{"compound": "NbCeBa₂N₄", "space_group": "No. 129", "method": "r2SCAN", "magnetic moment [μB/atom]": 0.00}
{"compound": "LiNa₇", "space_group": "No. 225", "method": "r2SCAN", "magnetic moment [μB/atom]": 0.00}
{"compound": "W₄CdLu₇O₂₄", "space_group": "No. 1", "method": "r²SCAN+U", "magnetic moment [μB/atom]": 0.00}
{"compound": "AlSi2O5F", "space_group": "P-1", "method": "r²SCAN+rVV10", "magnetic moment [μB/atom]": 0.00}
{"compound": "Ti5Si3N", "space_group": "P63/mcm", "method": "r2SCAN", "magnetic moment [μB/atom]": 0.00}
{"compound": "Y3Mn4Fe4ScO16", "space_group": "P1", "method": "r2SCAN", "magnetic moment [μB/atom]": 0.00}
{"compound": "Na₂Ge₂O₃", "space_group": "No. 199", "method": "PBE0", "magnetic moment [μB/atom]": 0.00}
{"compound": "Hf₃AgB₄Bi₂", "space_group": "No. 187", "method": "PBEsol", "magnetic moment [μB/atom]": 0.00}
{"compound": "HgCuSBr", "space_group": "No. 11", "method": "HSE06", "magnetic moment [μB/atom]": 0.00}
{"compound": "Be₂ZnMgO₄", "space_group": "No. 7", "method": "r2SCAN", "magnetic moment [μB/atom]": 0.00}
{"compound": "W₇As₂", "space_group": "No. 139", "method": "r2SCAN", "magnetic moment [μB/atom]": 0.00}
{"compound": "Ba2PdI2", "space_group": "P-3m1", "method": "r²SCAN+rVV10", "magnetic moment [μB/atom]": 0.00}
{"compound": "CoNi3Ge4", "space_group": "Pmn21", "method": "r2SCAN", "magnetic moment [μB/atom]": 0.00}
{"compound": "Ni₁₆Fe₆Si₇", "space_group": "No. 225", "method": "r2SCAN", "magnetic moment [μB/atom]": 0.78}
{"compound": "GaZr₄Si₇", "space_group": "No. 44", "method": "r2SCAN", "magnetic moment [μB/atom]": 0.00}
{"compound": "TaZr₂", "space_group": "No. 164", "method": "r2SCAN", "magnetic moment [μB/atom]": 0.00}
{"compound": "Ta3NbGeC3S", "space_group": "C2/m", "method": "r2SCAN", "magnetic moment [μB/atom]": 0.00}
{"compound": "HfFe6Ge6", "space_group": "Immm", "method": "r2SCAN", "magnetic moment [μB/atom]": 0.00}
{"compound": "AgRhMg₂Sb₂", "space_group": "No. 11", "method": "r²SCAN+rVV10", "magnetic moment [μB/atom]": 0.00}
{"compound": "Hf2Ta2C3As", "space_group": "P63/mmc", "method": "PBEsol", "magnetic moment [μB/atom]": 0.00}
{"compound": "V3Se3S", "space_group": "P21/m", "method": "r2SCAN", "magnetic moment [μB/atom]": 0.00}
{"compound": "WMg₃O₆", "space_group": "No. 148", "method": "r2SCAN", "magnetic moment [μB/atom]": 0.00}
{"compound": "Mg12Cd5SnSe6S12", "space_group": "Cm", "method": "HSEsol", "magnetic moment [μB/atom]": 0.00}
{"compound": "Y₉ON₆F₅", "space_group": "No. 8", "method": "r2SCAN", "magnetic moment [μB/atom]": 0.00}